Calculated properties

When the etch step (*O)2SiF2 + H(g) → (*O)SiHF2 + *O• (H• breaking the Si-O back bond, from the Si side; once the site has reacted with 1 HF) on OH-terminated α-cristobalite SiO2(101) (4.9 single silanols/nm²) (1.63 nm² slab cell) is calculated with HSE06-D3(BJ)//r²SCAN+rVV10 with a ωB97M-V cluster correction (remark: not checked against measurements), the initial-state adsorption energy E_ads (negative values indicate binding) is -0.01 eV and the ΔE from the separated reactants to the product is 1.86 eV.